Task: estimate the SevenNet-l3i5 (machine-learned potential) result for Ba2CoNiTe4 (P4mm, tetragonal).
Answer: cell volume per atom 29.5 Å³ per atom

Task: estimate the DFT-LDA result for CsRbAgBiCl6 (F-43m, cubic).
Answer: electron effective mass 0.35 m_e

Task: estimate the vdW-DF-cx result for ordered Hg0.5Zn0.5Se (P3m1, trigonal).
Answer: cell volume per atom 26.8 Å³ per atom

When Nb (Im-3m) is measured, the bulk modulus is 171 GPa (bcc).
Task: estimate the DFT (PBE) result for Nb (Im-3m).
Answer: incompressibility 167 GPa

Task: estimate the GLLB-SC result for ordered Ba0.5Sr0.5HfO3 (P4/mmm, tetragonal) (+1% uniaxial strain along [110]).
Answer: electron effective mass 0.56 m_e

Task: estimate the PBE+D3(BJ) result for ordered Hf0.5Ti0.5S2 (P-3m1, trigonal) (-1% biaxial strain in the (0001) plane).
Answer: relative change in the (0001) interplanar spacing 0.356 %

Task: estimate the DFT (PBE) result for Mg2Co2Cd3 (P6_3/mmc, hexagonal).
Answer: ΔHf 0.10 eV/atom

Task: estimate the DFT (PBEsol) result for ordered LuGa0.5Al0.5O3 (Cm, monoclinic).
Answer: cell volume per atom 12.4 Å³ per atom